Simulation summary

orthorhombic Fe3 Ge3 Hf2 Ru3 Ti1 (Imm2, orthorhombic)
functional: DFT (PBEsol)
energy of formation: -0.54 eV per atom

PbCdTe2 (Pmc21)
functional: DFT-LDA
energy of formation: -0.18 eV per atom

monoclinic Hf3 Se4 Te2 (C2/m, monoclinic)
functional: rVV10
energy of formation: -1.10 eV per atom

monoclinic Ag2 Se4 Si1 Zn1 (Pc, monoclinic)
functional: DFT (PBEsol)
energy of formation: -0.35 eV per atom

orthorhombic Co4 Si4 Ta1 Zr1 (Cmmm, orthorhombic)
functional: DFT-LDA
remark: doubtful: it includes the strain energy of another functional's geometry
energy of formation: -0.75 eV per atom

monoclinic Al1 As2 Ga3 Ge1 Se1 (Cm, monoclinic)
functional: MACE-MPA-0+D3(BJ) (machine-learned potential)
energy of formation: -0.28 eV per atom

cubic Ga1 In3 P4 (P-43m, cubic)
functional: DFT (PBEsol)
energy of formation: -0.24 eV per atom

tetragonal Ag1 Bi1 Br2 Cl4 Fr2 (I4/mmm, tetragonal)
functional: PET-MAD-S 1.6 (machine-learned potential)
energy of formation: -1.52 eV per atom